r2SCAN+rVV10 gives Y6ZnTe5 (space group C2/m, monoclinic) a mean atomic volume of 28.6 A^3/atom.
r2SCAN+rVV10 gives ScInTeSe (space group R3m, rhombohedral) a mean atomic volume of 27.8 A^3/atom.
r2SCAN+rVV10 gives C12H8ClFN4O7 (space group P-1) a mean atomic volume of 10.3 A^3/atom.
DFT-r2SCAN predicts that Ni4Cu3Si (space group I4/mmm, tetragonal) has a mean atomic volume of 10.8 A^3/atom.
r2SCAN+U predicts that FeGeSbO6 (space group P-31c, trigonal) has a mean atomic volume of 10.5 A^3/atom.
r2SCAN+rVV10 predicts that La3OsCl3 (space group P2_1/m, monoclinic) has a mean atomic volume of 30.5 A^3/atom.
DFT-r2SCAN predicts that MgTaPd2 (space group P4/mmm, tetragonal) has a mean atomic volume of 15.8 A^3/atom.
DFT-r2SCAN predicts that Fe2Ni9Ag (space group P4/mmm, tetragonal) has a mean atomic volume of 11.3 A^3/atom.
DFT-r2SCAN gives Y2Au2Zn15 (space group R-3m, rhombohedral) a mean atomic volume of 15.8 A^3/atom.
DFT-r2SCAN gives CaWON2 (space group P1, triclinic) a mean atomic volume of 13.0 A^3/atom.
r2SCAN+rVV10 gives BaIn2ThTe4 (space group P2/m, monoclinic) a mean atomic volume of 37.9 A^3/atom.
DFT-r2SCAN gives Gd3Cu3Sb4 (space group I-43d, cubic) a mean atomic volume of 22.2 A^3/atom.
DFT-r2SCAN predicts that Pd2RhSn (space group I-4m2) has a mean atomic volume of 15.8 A^3/atom.
DFT-r2SCAN gives Mn3B (space group Cmcm, orthorhombic) a mean atomic volume of 10.8 A^3/atom.
r2SCAN+U+rVV10 predicts that Cu(H3PO4)2(H2PO4)2 (space group P-1) has a mean atomic volume of 9.2 A^3/atom.
DFT-r2SCAN predicts that Mn3Fe2 (space group P4_132, cubic) has a mean atomic volume of 13.1 A^3/atom.